Calculated properties

Pd7Zn3 (space group C2/m, #12) by r²SCAN => rigidity modulus 44.7 GPa, elastic modulus (E) 123 GPa, Poisson ratio (ν) 0.38, theoretical density 10.8 g cm⁻³, inverse volume compressibility 165 GPa, universal anisotropy index A^U 1.1
Ba2CuO2Cl (space group R-3m) by r²SCAN => rigidity modulus 15.5 GPa, elastic modulus (E) 41.9 GPa, Poisson ratio (ν) 0.35, theoretical density 4.48 g cm⁻³, inverse volume compressibility 46.8 GPa, universal anisotropy index A^U 0.54
ZrTe5 (space group Cm, #8) by r²SCAN+rVV10 => rigidity modulus 14.2 GPa, elastic modulus (E) 35.2 GPa, Poisson ratio (ν) 0.24, theoretical density 6.17 g cm⁻³, inverse volume compressibility 19.6 GPa, universal anisotropy index A^U 3.1 [experiment: ZrTe5 (Cmcm): density = 6.079 g/cm³ (298 K, pycnometry); ZrTe5 (orthorhombic, Cmcm): Young's modulus = 110 GPa (single crystal, 298 K, approximate value, flexural, vibrating reed)]
La2RhPtP2 (space group P-6m2) by r²SCAN => rigidity modulus 44.0 GPa, elastic modulus (E) 118 GPa, Poisson ratio (ν) 0.34, theoretical density 8.43 g cm⁻³, inverse volume compressibility 119 GPa, universal anisotropy index A^U 0.29